Computed values

Rh (Fm-3m), (111) cleavage through a layer of substitutional P on Rh sites, Γ_P = 4.0 nm⁻² (1 per 4 primitive 2D cells), cell charge q = 0, cleaved between atomic planes spaced by 2.19 Å / PBEsol on rescaled r2SCAN geometries (remark: not checked against measurements) / relaxed work of separation (both faces together) 4.07 J/m²
bare Ni(111), ordered monolayer of the phosphonic acid C6H7O3P (R-PO(OH)2 → RPO3* + H2, R = phenyl), 3.21 molecules per nm², 1 per cell / optB88-vdW on rev-vdW-DF2 geometries (remark: not checked against measurements; noisy by about 0.05 eV) / work function of the uncoated surface 5.38 eV
fragmentation of surface-bound Al(N(CH3)2)3Cl into Al(N(CH3)2)2Cl and N(CH3)2 adsorbates on the aluminum-terminated (100) face of NiAl / r2SCAN+rVV10//rev-vdW-DF2 (remark: this method puts whole depositions too far uphill) / reaction energy (each species adsorbed separately) -0.72 eV
amorphous Ga-Zn oxide (Ga:Zn = 5:1), O atom (neighbours Ga at 1.80 Å (which has 3 O), Ga at 1.90 Å (4 O), Ga at 1.92 Å (5 O); 2.82 Å from the defect) at an O vacancy holding one H (charge +1; as H on metal; the missing O was bonded to 3 Ga; nearest metals Ga at 1.7 Å, Ga at 1.8 Å, Ga at 2.6 Å, Ga at 3.3 Å and Ga at 3.4 Å) / r2SCAN ΔSCF (remark: not checked against measurements; a learned potential made the glass; includes a lasting rearrangement of the glass; without the cell's charged background, about 0.2 eV higher per unit of positive charge) / core-level O 1s binding-energy shift (relative to its element's mean in the defect-free film) 0.59 eV
transition state of the gas-phase ligand metathesis of TiH(CH3)Cl2 with SiH4 yielding TiH2(CH3)Cl and SiH3Cl, singlet PES / ωB97X-D3(BJ) / Ti-Cl distance (breaking bond) 2.48 Å / Ti-Cl Mayer bond order (breaking bond) 0.45 / Si-H distance (breaking bond) 2.00 Å / Si-H Mayer bond order (breaking bond) 0.23 / Ti-H distance (forming bond) 1.71 Å / Ti-H Mayer bond order (forming bond) 0.70
reaction Si2H6* → 2 SiH3* on Si-terminated C54-TiSi2(111) precovered with 5.9 I per nm², simulation cell of 1.36 nm² in the surface plane / RPBE//rev-vdW-DF2 (remark: not checked against measurements; the surface itself rearranges; the layer has a lower arrangement that the search missed) / reaction energy (each species adsorbed separately) 0.31 eV
thermal ALD of Mo on Mo(110) from MoF5, then N2H4, doses: 10 Pa for 2 s then 100 Pa for 10 s, with 5 s purges / a mean-field microkinetic model on RPBE//rev-vdW-DF2 (worse than guessing on published processes) (remark: this model missed its lab check; saturation is unsure, as dense layers rebuild the surface; no growth of Mo, with solid Mo2N favoured; that may be false, as this functional puts deposition too far uphill) / net Mo growth per cycle (200 °C) 0.00 atoms/nm²
3C-SiC (F-43m), Fe on Si's site, 3C polytype, charge +1, spin 1/2, about D2d symmetry, nucleus: C with 4 Si at 1.88 to 1.89 Å, 3.62 Å from the atom with the most spin, mean of 4 alike / DD-PBE0 on HSE06 geometries (remark: the ground state is unsure; may be spin-contaminated) / isotropic ¹³C hyperfine coupling a 1.66 MHz / axial ¹³C hyperfine coupling b (A∥ = a + 2b) 0.77 MHz / net spin on the atom (in its Voronoi cell) 0.002 electrons
GaN, arsenic–nitrogen complex (As_N–N_i), total spin moment of 0 μB in the +3 charge state and 1 μB in the +2 charge state / HISS (remark: it has rearranged away from the named sites; one charge is never the lowest (negative U); one vibration describes it poorly; from an extrapolated curve; such barriers missed their lab check, and real ones can be far lower) / classical capture barrier from the configuration-coordinate curves (electron capture at charge +3) 0.00 eV / Marcus capture barrier (electron capture at charge +3) 0.00 eV / Marcus capture barrier (hole capture at charge +2) 0.00 eV
non-crystalline In-Ga oxide of metal composition In:Ga = 1:5, O atom (bonded to 3 Ga; 3.14 Å from the defect) at an O vacancy (charge 0; the missing O was bonded to 3 Ga; nearest metals Ga at 1.4 Å, Ga at 1.7 Å, Ga at 2.1 Å, Ga at 3.1 Å and Ga at 3.6 Å) / r2SCAN (remark: such values missed their lab check; a learned potential made the glass) / quadrupole coupling C_Q of ¹⁷O 5.73 MHz / field-gradient asymmetry η 0.17
monoclinic HfO2(001) surface, aminated to give 3.8 bridging NH2 and 3.8 bridging OH per nm², onto which 3.8 HF per nm² have been adsorbed, removal of one surface atom as H2O(g), lateral cell area of 1.05 nm² / r2SCAN+rVV10 (remark: not checked against measurements; a rebuilt layer, which a real surface needn't reach; an upper bound; the starting surface has a lower form) / removal energy (at the easiest site found, with any ligands taken from the surface) 2.03 eV
low quartz (SiO2), aluminum–arsenic complex (Al_Si–As_Si), total spin moment of 1 μB in the -1 charge state and 0 μB in the -2 charge state / DD-r2SCAN + one-dimensional multiphonon theory with HSE06 coupling (remark: one charge is never the lowest (negative U); the pair isn't bound at some charges; the repulsion is overstated; such values missed their lab check badly, and real capture can be far faster) / direct multiphonon capture cross-section at 300 K (electron capture at charge -1) 1.5e-20 cm²
ZnSe (F-43m) with Br on 3.12% of the Se sites (6.9×10²⁰ cm⁻³), periodic array of neutral dopants, at the undoped r2SCAN lattice, no spin-orbit coupling / r2SCAN (remark: not checked against measurements) / number of free electrons per dopant 1
β-Ga2O3, calcium–tin complex (Ca_Ga–Sn_Ga), lowest-energy configuration for each charge state / DD-r2SCAN (remark: not checked against measurements) / lowest principal value of the elastic dipole (positive if it expands the crystal) (charge 0) 19.9 eV / middle principal value of the elastic dipole (positive if it expands the crystal) (charge 0) 20.9 eV / highest principal value of the elastic dipole (positive if it expands the crystal) (charge 0) 25.8 eV
Si–O bond cleavage in Si(OSiH3)F2-OSiH3 (a cluster model of SiO2) by HF2⁻ in aqueous solution, 4 extra explicit H2O, [etchant] = 1 M, associative pathway / ωB97M-V/C-PCM//B3LYP-D4 (remark: this method missed its lab check) / Gibbs energy of the reactant complex relative to the separated reactants (25 °C) 33.6 kJ/mol / Gibbs energy of the first intermediate relative to the separated reactants (adduct, 25 °C) -0.8 kJ/mol / Gibbs energy of the second transition state relative to the separated reactants (Si-F forms and H transfer, 25 °C) 31.3 kJ/mol / Gibbs energy of the second intermediate relative to the separated reactants (adduct, 25 °C) 1.8 kJ/mol / Gibbs energy of the third intermediate relative to the separated reactants (adduct, 25 °C) -8.0 kJ/mol / Gibbs energy of the fourth transition state relative to the separated reactants (Si-O breaks, 25 °C) 10.4 kJ/mol
the gas-phase abstraction Ta(CH3)3Cl2 + OH → Ta(CH2)(CH3)2Cl2 + H2O / transition-state theory with Eckart tunneling on ωB97M-V//ωB97X-D3(BJ) (remark: not checked against measurements; overstated, as the saddle lies below the reactants; the pair may be trapped as a complex) / log10 of the reaction probability per collision (100 °C, high-pressure limit) -0.3 / log10 of the reaction probability per collision (200 °C, high-pressure limit) -0.9 / log10 of the reaction probability per collision (300 °C, high-pressure limit) -1.3 / log10 of the reaction probability per collision (400 °C, high-pressure limit) -1.6
wurtzite BeO, Ag-on-Be substitution / DD-RSH-CAM (remark: the carriers may be the host's own; a charge may not be stable; a further charge may be stable; this method missed its lab check) / highest stable charge 3 e
non-crystalline Ga-Zn oxide of metal composition Ga:Zn = 1:2, O atom (bonded to 1 Ga and 3 Zn; 3.37 Å from the defect) at an O vacancy holding two H (charge +2; as one H on metal and a hydroxyl; the missing O was bonded to 2 Ga and 1 Zn; nearest metals Ga at 1.9 Å, Ga at 1.9 Å, Ga at 2.9 Å, Zn at 3.0 Å and Zn at 3.3 Å) / LAK on r2SCAN geometries (remark: such values missed their lab check; a learned potential made the glass) / quadrupole coupling C_Q of ¹⁷O -2.13 MHz
the product complex of the gas-phase abstraction Ru(acac)3 + OH → Ru(CH3C(O)CHC(CH2)O)(acac)2 + H2O, triplet; acac: acetylacetonate / ωB97M-V//ωB97X-D3(BJ) (remark: not checked against measurements) / enthalpy at 298 K relative to the separated reactants -131.5 kJ/mol
3R-MoS2 (R3m), Sr on Mo's site / r2SCAN+rVV10 with HSE06 band edges (remark: such peaks were too low in GaN) / emission peak if radiative (hole capture at charge -2) 0.69 eV
subsurface hydrogen occupying an interstitial position in Cu(100), H coverage 10.2 atoms/nm² (6 per cell), most weakly bound atom at its most stable subsurface site within 2.15 Å of the surface, the rest staying adsorbed / r2SCAN+rVV10 on rescaled rev-vdW-DF2 geometries (remark: the same calculation in rev-vdW-DF2 missed its lab check on pure metals; a host atom moved far off its site; metastable, as a structure with another adatom moved lies lower; reference state: metastable, as a structure with another adatom moved lies lower) / energy relative to H on the surface 0.41 eV
an O vacancy near the interface of HfO2 on GaN(0001), 3.3 Å into the amorphous HfO2 from interface 1, the Ga face, (0001), of GaN against HfO2, at a site bonded to 4 Hf / HISS (remark: one site in one model; not converged with the cell's size; the same calculation in HSE06 missed its lab check) / effective correlation energy U (charge 0) 1.01 eV / effective correlation energy U (charge -1) -0.04 eV
rutile GeO2, fluorine–nitrogen complex (F_O–N_O), charge +1, spin 1/2, about C2v symmetry, nucleus: O with 3 Ge at 1.89 to 1.90 Å, 2.65 Å from the atom with the most spin, mean of 4 alike / HSE06 / principal ¹⁷O hyperfine value (smallest in size) -2.43 MHz / principal ¹⁷O hyperfine value (middle in size) -2.87 MHz / principal ¹⁷O hyperfine value (largest in size) -14.5 MHz / core-polarization part of the isotropic ¹⁷O hyperfine coupling 2.72 MHz
amorphous In-Zn oxide (In:Zn = 1:2), O atom (neighbours Zn at 1.87 Å (which has 3 O), Zn at 1.99 Å (4 O), Zn at 2.00 Å (4 O), Zn at 2.03 Å (4 O); 2.8 Å from the defect) at an O vacancy (charge +2; the missing O was bonded to 1 In and 3 Zn; nearest metals Zn at 1.6 Å, Zn at 2.2 Å, Zn at 2.2 Å, In at 3.2 Å and In at 3.3 Å), 1 eV broadening, energy scale calibrated to ZnO's measured peak / r2SCAN with a full core hole (remark: such values missed their lab check; a learned potential made the glass; includes a lasting rearrangement of the glass) / onset of the O K-edge absorption (where the cross-section reaches 0.25 Mb) 532.23 eV / centroid of the O K-edge absorption (over 528 to 548 eV) 538.62 eV / peak energy of the O K-edge absorption (1st of 4 peaks) 534.1 eV / peak energy of the O K-edge absorption (2nd of 4 peaks) 536.9 eV / peak energy of the O K-edge absorption (3rd of 4 peaks) 542.4 eV / peak energy of the O K-edge absorption (4th of 4 peaks) 547.4 eV
pristine Pd(111), ordered monolayer of the phosphonic acid C4H11O3P (R-PO(OH)2 → RPO3H* + ½ H2, R = butyl), Γ = 3.81 molecules nm⁻², 1/cell / r2SCAN+rVV10 on rev-vdW-DF2 geometries (remark: not checked against measurements; r2SCAN+rVV10's magnetism here may be an artefact) / reaction energy per molecule (from the uncoated surface and the gas, negative if favourable) -1.53 eV / work function of the uncoated surface 5.34 eV
gas-phase ion-pair formation e⁻ + Si(OMe)3(acac) → Si(OMe)2(acac)⁺ + OCH3⁻ + e⁻, acac: acetylacetonato / ωB97M-V//ωB97X-D3(BJ) (remark: not checked against measurements) / thermochemical threshold energy at 0 K 7.05 eV
near-interfacial V_O in an amorphous HfO2/SiO2 bilayer, both layers amorphous, 2.0 angstroms inside the HfO2 (amorphous) from interface 1 / r2SCAN (remark: one site in one model; the defect moves or rebonds away from this site; a lower structure may be missing; the same calculation in HSE06 missed its lab check) / transition level above valence band of amorphous HfO2 (+2/0) 3.28 eV
OH-terminated α-Al2O3(0001) with a bridging-OH coverage of 15.3 per nm², reaction O-H* + Ga2Cl6 → O-Ga2Cl5* + HCl (first ligand exchange), 1.37 nm² slab cell / rev-vdW-DF2//r2SCAN+rVV10 (remark: r2SCAN+rVV10 missed its lab check on barriers; a barrierless path may exist; a higher saddle may lie on the way; other bonds change too; the path ends above the lowest product, and the step's own rise may be far lower) / overall barrier (largest rise from any state to a later one, desorption included) 1.29 eV
amorphous In-Ga-Zn-O (In:Ga:Zn = 2:1:2), O atom (bonded to 1 In, 1 Ga and 2 Zn; 3.26 Å from the defect) at an O vacancy holding one H (charge +1; as H on metal; the missing O was bonded to 1 Ga and 3 Zn; nearest metals Zn at 2.0 Å, Zn at 2.2 Å, Ga at 2.3 Å, Zn at 2.7 Å and Zn at 3.3 Å) / r2SCAN (remark: not checked against measurements; a learned potential made the glass; without the cell's charged background, about 0.2 eV higher per unit of positive charge; with the core hole its sign may differ) / initial-state O 1s binding-energy shift (relative to its element's mean in the defect-free film) -0.08 eV / initial-state O 1s binding-energy shift (relative to the same atom without the defect) 0.08 eV
gas-phase ion-pair formation e⁻ + Si(NMe2)(OEt) → Si(OEt)⁻ + NMe2⁺ (rearranged) + e⁻ / r2SCAN-D4//ωB97X-D3(BJ) (remark: not checked against measurements) / thermochemical threshold energy at 0 K 9.09 eV
amorphous In-Ga-Zn oxide (In:Ga:Zn = 5:1:3), O atom (neighbours Zn at 1.91 Å (which has 4 O), In at 2.00 Å (4 O), In at 2.02 Å (5 O)), defect-free, quenched sample 5 / r2SCAN ΔSCF (remark: not checked against measurements; a learned potential made the glass) / core-level O 1s binding-energy shift (relative to its element's mean in the defect-free film) -0.25 eV
RuCl4* + Al* → RuCl3* + AlCl* on Ru(0001) (13.8 Al/nm² precoverage), simulation cell of 1.02 nm² in the surface plane / harmonic transition-state theory on r2SCAN+rVV10//rev-vdW-DF2 (remark: the same calculation in rev-vdW-DF2 missed its lab check on clean surfaces' barriers; the surface itself rearranges; the barrier may be too low, as DFT didn't follow the whole path; may be too fast, as any rise to the separated fragments isn't counted) / log10 of the forward rate constant in s⁻¹ (200 °C, per site at unit coverages) 2.7 / log10 of the forward rate constant in s⁻¹ (300 °C, per site at unit coverages) 4.7 / log10 of the forward rate constant in s⁻¹ (400 °C, per site at unit coverages) 6.0